First-principles data

* P6₃/m Ti₃Se₄ (101̄0)/P4̄m2 Ga₂AsP (100) [zincblende (110)] junction: r²SCAN+rVV10 (remark: this method failed a lab check: work of separation) work of separation 1.12 J/m²
* Cmc2₁ Sr₂Nb₂O₇ (010)/F4̄3m TiCoSb (110) junction: r²SCAN+rVV10 work of separation 1.20 J/m², shortest distance across 1.93 Å, interface dipole -0.665 eV
* Pm3̄n W (110)/Im3̄m Fe (110) junction: r²SCAN+rVV10 work of separation 5.03 J/m², shortest distance across 2.38 Å, contact potential -0.320 eV
* P6₃/mmc Re (101̄1)/I4₁/a CaWO₄ (001) junction, lattice match 2: r²SCAN+rVV10 (remark: this method failed a lab check: work of separation) work of separation 1.40 J/m²
* Fm3̄m Ag (111)/P3̄m1 AgScSe₂ (101̄2) junction, lattice match 3: r²SCAN+rVV10 (remark: this method failed a lab check: work of separation) work of separation 1.10 J/m²
* R32 Ni₃S₂ (101̄1)/R3̄m Ca₂PI (101̄4) junction: r²SCAN+rVV10 (remark: this method failed a lab check: work of separation) work of separation 0.923 J/m²
* F4̄3m ScNiBi (110)/Fd3̄m Si (110) junction: r²SCAN+rVV10 work of separation 2.16 J/m², shortest distance across 2.26 Å, interface dipole -1.08 eV
* Pmc21 ScAlN2(110) [wurtzite (10-10)] on R-3m SrZrN2(10-14), fit 2: r²SCAN+rVV10 work of separation 1.41 J/m², shortest distance across 2.14 Å, interface dipole 0.749 eV
* Pnnm RuAs₂ (010)/Pn3̄m Cu₂O (111) junction: r²SCAN+rVV10 work of separation 1.71 J/m², shortest distance across 2.30 Å, interface dipole 0.216 eV
* P42/mnm FeF2(101) on P42/mnm TiO2(100): r²SCAN+rVV10 work of separation 1.71 J/m², shortest distance across 1.94 Å, interface dipole -1.22 eV
* Pm3̄m Ni₃Ge (100)/Pm3̄m SrTiO₃ (100) junction: r²SCAN+rVV10 (remark: this method failed a lab check: work of separation) work of separation 2.36 J/m²
* Fm3̄m Al (110)/Fm3̄m Li₂Se (110) junction, lattice match 3: r²SCAN+rVV10 (remark: this method failed a lab check: work of separation) work of separation 0.527 J/m²
* R-3m LaCuO2(01-12) on I-42d CuGaS2(101): r²SCAN+rVV10 work of separation 1.16 J/m², shortest distance across 1.85 Å, interface dipole -2.03 eV
* P-6m2 ZrTe(11-20) on Fm-3m Cu(111), fit 3: r²SCAN+rVV10 work of separation 1.90 J/m², shortest distance across 2.52 Å, contact potential -1.24 eV
* R3̄ MgPSe₃ (0001)/R3̄m Sb₂Te₃ (0001) junction: r²SCAN+rVV10 work of separation 0.220 J/m², shortest distance across 3.72 Å, interface dipole -0.0468 eV
* C2/m As2Te3(100) on I-42m Ag2BaGeS4(110): r²SCAN+rVV10 work of separation 0.458 J/m², shortest distance across 2.73 Å, interface dipole -0.392 eV
* Fd3̄m C (100)/I4/mmm Ca₄As₂O (101) junction: r²SCAN+rVV10 work of separation 1.69 J/m², shortest distance across 2.07 Å
* Fm3̄m Au (110)/R3̄m NaHoS₂ (101̄4) junction, lattice match 3: r²SCAN+rVV10 (remark: this method failed a lab check: work of separation) work of separation 1.15 J/m²
* P6₃/mmc ScAl₃C₃ (0001)/Fm3̄m CaF₂ (111) junction: r²SCAN+rVV10 work of separation 0.793 J/m², shortest distance across 2.14 Å, interface dipole 0.594 eV
* I4̄ InPS₄ (100)/C2/m Al₂O₃ (100) junction: r²SCAN+rVV10 work of separation 0.208 J/m², shortest distance across 2.93 Å, interface dipole -0.340 eV
* I4/mmm TiAl₃ (001)/P4/mmm NbIr (100) junction, lattice match 3: r²SCAN+rVV10 work of separation 4.92 J/m², shortest distance across 2.38 Å, contact potential -0.220 eV
* P3̄m1 Ho₂O₂Se (0001)/I4̄2d CuGaS₂ (101) junction: r²SCAN+rVV10 work of separation 0.489 J/m², shortest distance across 1.98 Å, interface dipole -0.782 eV
* P6₃/mmc Ti₂AlC (0001)/F4̄3m InSb (111)A junction: r²SCAN+rVV10 (remark: this method failed a lab check: work of separation) work of separation 3.09 J/m²
* Fm-3m HfC(100) on Fm-3m TaN(100): r²SCAN+rVV10 work of separation 1.88 J/m², shortest distance across 2.04 Å, contact potential 1.12 eV